First-principles data

Q: What does RPBE give for the CsCl-type RuSi(110)/6.7 O atoms per nm²/CsCl-type RuSi(110) junction (sequence from the lowest layer up, close-packed atomic rows parallel to each other) (remark: the same calculation in r2SCAN missed its lab check; an idealized interface; the parted faces rebuild; a lower structure may exist)?
A: The work of separation (at the weakest cut) is 1.47 J/m².

Q: What does r2SCAN meta-GGA give for Sr/Ti co-substituted wurtzite GaN with cation-site fractions of 12.5% Sr and 12.5% Ti (zero stress, one Ga36Sr6Ti6N48 SQS supercell, coherent switching path through the planar layered-hexagonal structure) (remark: the same calculation in r2SCAN+rVV10 missed its lab check; real films switch at far lower fields)?
A: The intrinsic coercive field from the path's steepest slope (forward) is 36.6 MV/cm and the intrinsic coercive field from the path's steepest slope (backward) is 32.9 MV/cm.

Task: estimate the r2SCAN meta-GGA result for the bcc Mo(001) / Al-terminated θ-CuAl2(001) junction (bottom-to-top order, 4:1 surface-cell match, maximum strain 2.5%, 45° twist between close-packed rows of successive crystals) (remark: this method missed its lab check; an idealized interface; it has moments that may be an artifact).
Answer: work of adhesion (between the lower Mo and the upper CuAl2) 4.48 J/m²

Task: estimate the ωB97X-D3(BJ) result for the post-reaction complex for the gas-phase ligand metathesis Rh(CH2CHCH2)3 + AlI3 → Rh(CH2CHCH2)2I + Al(CH2CHCH2)I2 (singlet spin state).
Answer: entropy at 298 K and 1 bar relative to the separated reactants -165.7 J/(mol K), Rh-I distance (additional bond between the two reactants) 2.74 Å, Rh-I Mayer bond order (additional bond between the two reactants) 0.54 and total Hirshfeld charge on the first reactant's atoms 0.09 e

Task: estimate the r²SCAN with a full core hole result for an O atom (of a hydroxyl; neighbours In at 2.12 Å (which has 6 O), In at 2.20 Å (6 O), In at 2.38 Å (6 O); H at 0.984 Å; 0.98 Å from the defect) at interstitial H (charge +1; as a hydroxyl; nearest metals In at 2.7 Å, In at 2.7 Å, In at 2.8 Å, In at 3.0 Å and In at 3.1 Å) in In-Ga-Zn oxide (amorphous, 4:1:1 metal atomic ratio) (broadening width 1 eV, energies corrected to reproduce the experimental peak in ZnO) (remark: not checked against measurements; a learned potential made the glass; the structure isn't a minimum in HSE06; includes a lasting rearrangement of the glass).
Answer: peak cross-section of the O K-edge absorption (1st of 2 peaks) 1.27 Mb and peak cross-section of the O K-edge absorption (2nd of 2 peaks) 0.47 Mb

Task: estimate the r2SCAN meta-GGA result for one added water molecule (whole or as two hydroxyls) in amorphous Ga-Zn oxide (Ga:Zn = 1:2) (charge 0, as two hydroxyls, with O bonded to Ga at 1.92 Å, Zn at 2.13 Å, Zn at 2.16 Å, and O bonded to Ga at 1.86 Å, Zn at 2.16 Å) (remark: a learned potential made the glass).
Answer: highest harmonic wavenumber of the defect's atoms, with the host held 3452 cm-1 and mean Bader charge of that O -1.29 e

Task: estimate the harmonic transition-state theory on optB88-vdW//rev-vdW-DF2 result for the reaction HCl* + O* → OH* + Cl* on Al/Ni-terminated NiAl(110) (remark: the same calculation in rev-vdW-DF2 missed its lab check on barriers).
Answer: log10 of the backward rate constant in s⁻¹ (300 °C, per site at unit coverages) 7.6

Task: estimate the harmonic transition-state theory on RPBE//rev-vdW-DF2 result for the Langmuir–Hinshelwood step cyclo[C(CH)CHCHCHCH](a) + O(a) → cyclo[C(C)CHCHCHCH](a) + OH(a) over Ru(0001).
Answer: log10 of the forward rate constant in s⁻¹ (200 °C, per site at unit coverages) -1.2, log10 of the forward rate constant in s⁻¹ (300 °C, per site at unit coverages) 1.3, log10 of the forward rate constant in s⁻¹ (400 °C, per site at unit coverages) 3.1 and log10 of the backward rate constant in s⁻¹ (300 °C, per site at unit coverages) 4.9

Q: What does HSE06 on r²SCAN geometries give for a Ga atom (bonded to 4 O; 3.00 Å from the defect) at interstitial H (charge +1; as a hydroxyl; nearest metals Ga at 2.4 Å, In at 2.7 Å, Ga at 3.0 Å, Ga at 3.0 Å and In at 3.1 Å) in a-InGaO (In:Ga = 1:1) (remark: such values missed their lab check; a learned potential made the glass)?
A: The quadrupole coupling C_Q of ⁷¹Ga is 19.9 MHz.

Q: What does B2GP-PLYP-D3(BJ)//ωB97X-D3(BJ) give for the gas-phase dissociation Hacac → CH3CCHC(O)CH3 + OH (parent molecule: acetylacetone (enol)) (remark: not checked against measurements)?
A: The bond dissociation energy at 0 K is 5.11 eV.

Task: estimate the r²SCAN+rVV10//rev-vdW-DF2 result for cyclo[CH(O)CH2CH2CHCHCH]* → chd* + O* on Rh(111) (chd: 1,3-cyclohexadiene) (remark: not checked against measurements; the slab's lower magnetic state isn't used).
Answer: reaction energy (each species adsorbed separately) -0.51 eV

Q: What does RPBE-D3//r²SCAN+rVV10 give for Si(nPr)Cl3 adsorbed on hydroxylated α-Al2O3(0001), with 15.3 bridging OH per nm² (intact molecule, surface coverage 0.73 nm^-2) (remark: not checked against measurements)?
A: The adsorption energy (negative if bound) is -0.76 eV.

Task: estimate the LAK on r²SCAN geometries result for an H atom (neighbours Zn at 1.81 Å (which has 4 O), Zn at 2.13 Å (4 O); nearest O at 2.35 and 2.39 Å) with the most spin in its sphere at interstitial H (charge 0; as H on metal; nearest metals Zn at 1.8 Å, Zn at 2.1 Å, In at 2.6 Å, Zn at 2.8 Å and In at 3.1 Å) in a-InGaZnO4 obtained at a quenching rate of 3 K ps⁻¹ (remark: a learned potential made the glass; the structure isn't a minimum in HSE06; this form is never the stable one in HSE06).
Answer: net s spin on the atom (in its PAW sphere) 0.275 electrons

Q: What does rev-vdW-DF2 give for free-standing 2H-WS2 monolayer containing Y_W beside V_S (remark: not checked against measurements)?
A: The formation energy when neutral (from hcp Y, bcc W and α-S) is 3.22 eV.

Q: What does r2SCAN meta-GGA give for bcc vanadium?
A: The lattice constant a is 2.982 Å.
In the lab, it shows a = 3.027 Å (bcc).

Q: What does transition-state theory on HSE06-D3(BJ)//r²SCAN+rVV10 give for the etch step (*Si)2(*SiH)SiCl + HCl(g) → (*Si)(*SiH)SiCl2 + *SiH (HCl breaking the Si-Si back bond) on H-terminated Si(100)-(2×1), one H per dimer atom (simulation cell with a 1.18 nm² cross-section parallel to the surface) (remark: r2SCAN+rVV10 missed its lab check on barriers; other bonds change too)?
A: The log10 of the rate of crossing the barrier in s⁻¹ (from the gas at 1 Torr, per free site, 25 °C) is -21.4, the log10 of the rate of crossing the barrier in s⁻¹ (from the gas at 1 Torr, per free site, 250 °C) is -11.0, the log10 of the rate of crossing the barrier in s⁻¹ (from the gas at 1 Torr, per free site, 600 °C) is -5.3, the log10 of the rate constant of crossing the barrier in s⁻¹ (from the adsorbed state, 25 °C) is -15.6 and the log10 of the rate constant of crossing the barrier in s⁻¹ (from the adsorbed state, 250 °C) is -3.8.